- BiHfSb in P4/nmm, tetragonal, (1,1) superlattice: MS-B86bl density of states within about 0.4 eV of the Fermi level 0.334 states/eV per atom
- Ir3Co3Sc2B4 in P6/mmm, hexagonal, (1,1) superlattice: PET-OMat-S (machine-learned potential) bulk modulus 231 GPa
- SnZrO4 in P-421m, tetragonal, (2,2) superlattice: SCAN+rVV10 hole mass (harmonic mean over directions) 1.742 m_e
- Pd5Sn in Cmmm: GGA-PBEsol density of states within about 0.4 eV of the Fermi level 0.761 states/eV per atom
- AuNiZrSi2 in I-4m2, tetragonal: HSE density of states within about 0.4 eV of the Fermi level 0.267 states/eV per atom
- ordered Hf0.5Ti0.5Cr2 in F-43m, cubic, (1,1) superlattice: optB88-vdW volume 13.9 Å³/atom
- TaFe2Ni2Zn in P-4m2, 2 + 2 superlattice: r²SCAN density of states within about 0.4 eV of the Fermi level 0.742 states/eV per atom, spin polarisation near the Fermi level -23.53 %, largest spin moment on one atom 2.464 μB
- ordered KTa0.5Nb0.5O3 in R3m, rhombohedral, (1,1) superlattice: r²SCAN theoretical band gap 2.64 eV; vs experiment: KTa0.5Nb0.5O3 (alloy): band gap 3.6 eV
- SnZrS4 in I-4, tetragonal: GGA-PBEsol bulk modulus 10 GPa
- Co4NbTi in Pmma, orthorhombic, (2,2) superlattice: vdW-DF-cx net magnetic moment 0.23 μB/atom
- Ti2TaNbBi2 in P4mm, 1 + 1 superlattice: rSCAN theoretical band gap 0.00 eV
- Sr2LiAgIn4Sn2 in Amm2, 1 + 1 superlattice: WC density of states within about 0.4 eV of the Fermi level 0.256 states/eV per atom
- Ir2Ta3Zr3 in R32, rhombohedral: MS2 density of states within about 0.4 eV of the Fermi level 0.814 states/eV per atom
- ordered Sr0.5Ca0.5IrO3 in Amm2, orthorhombic, (1,1) superlattice: vdW-DF-cx (remark: doubtful: it includes the strain energy of another functional's geometry) formation energy -1.95 eV/atom
- L10 IrTi: HSE (remark: doubtful: it includes the strain energy of another functional's geometry) formation energy -1.03 eV/atom
- V6GaNi in Pm-3, 1 + 1 superlattice: MS-B86bl density of states within about 0.4 eV of the Fermi level 1.184 states/eV per atom, spin polarisation near the Fermi level 12.18 %, largest spin moment on one atom 0.335 μB
- RhCo2Ti in P4/mmm, tetragonal: DFT-LDA formation energy -0.44 eV/atom
- NiCuCo4Ru6 in P3m1, trigonal, (2,2) superlattice: GGA-PBEsol density 10.95 g/cm³, mean distance to the nearest neighbour 2.502 Å, lattice constant a 2.628 Å, lattice constant c 48.91 Å, mean distance from Ni to its 12 nearest neighbours 2.567 Å, mean distance from Cu to its 12 nearest neighbours 2.604 Å
- Ca2CdZnSe2S2 in Pmm2, 1 + 1 superlattice: r²SCAN formation energy -1.40 eV/atom
- GaNiPt2 in I4/mmm, tetragonal: GGA-PBEsol lattice constant a 3.917 Å, lattice constant c 7.057 Å, density 15.90 g/cm³, mean distance to the nearest neighbour 2.636 Å, mean distance from Pt to its 12 nearest neighbours 2.681 Å
- Ni3Mo in P63/mmc, hexagonal: r²SCAN lattice constant a 5.031 Å, lattice constant c 4.236 Å, density 9.732 g/cm³, mean distance to the nearest neighbour 2.513 Å, mean distance from Mo to its 12 nearest neighbours 2.542 Å
- Co8Fe2WNb in P-4m2, tetragonal, (1,1) superlattice: mBEEF density of states within about 0.4 eV of the Fermi level 0.989 states/eV per atom, spin polarisation near the Fermi level -47.01 %, largest spin moment on one atom 2.827 μB
- Mn2SSe2, two-dimensional (2D) nanosheet, bilayer, 0° twist, Se atop S: r²SCAN net magnetic moment 1.60 μB/atom
- AuCsSeS in Pmc21, orthorhombic, (2,2) superlattice: MACE-MPA-0 (machine-learned potential) volume 33.5 Å³/atom
- IrNiGe2 in Pmc21, orthorhombic, (1,1) superlattice: MVS density of states within about 0.4 eV of the Fermi level 0.277 states/eV per atom
- Cu3YAs2 in P-3m1, trigonal: r²SCAN density of states within about 0.4 eV of the Fermi level 0.081 states/eV per atom
- ZnSnO3, sheet: r2SCAN+rVV10 (remark: doubtful) work function 5.45 eV
- LiPdCu6 in P4/mmm, 1 + 1 superlattice: r²SCAN density of states within about 0.4 eV of the Fermi level 0.263 states/eV per atom
- PTeS2 in P1, triclinic: GGA-PBEsol formation energy -0.03 eV/atom
- GaFe2Ge in Fm-3m, cubic: BEEF-vdW net magnetic moment 0.02 μB/atom
- CuAgCs2Te2 in P-6m2, hexagonal: vdW-DF-cx volume 34.1 Å³/atom
- LaPdGe2 in Cmcm: MACE-MPA-0 (machine-learned potential) volume 21.5 Å³/atom